Simulation summary

When the transition state for the gas-phase ligand-exchange reaction SiH2(CH3)2 + BH3 → SiH3CH3 + BH2CH3 (singlet path) is calculated with ωB97X-D3(BJ), the bond-breaking Si···C distance is 2.00 Å, the Mayer bond order (MBO) of the Si–C bond being broken is 0.71, the bond-breaking B···H distance is 1.22 Å, the Mayer bond order (MBO) of the B–H bond being broken is 0.71, the forming Si–H bond length is 1.94 Å and the Mayer bond order between the bond-forming Si and H atoms is 0.22.
When the protonolysis reaction SiH(CH3)(OCH3)2(g) + CH3OH(g) → SiH(OCH3)3(g) + CH4(g) is calculated with ωB97X-D3(BJ), the reacting Si-C bond length in reactant 1 is 1.85 Å, the MBO of the reacting Si–C bond in reactant 1 is 1.15, the Hirshfeld stockholder charge of the first reactant's silicon atom is 0.46 e, the internuclear distance of the reacting H–O bond in the second reactant is 0.96 Å and the Mayer bond order in reactant 2 of the H–O bond involved in the reaction is 0.98.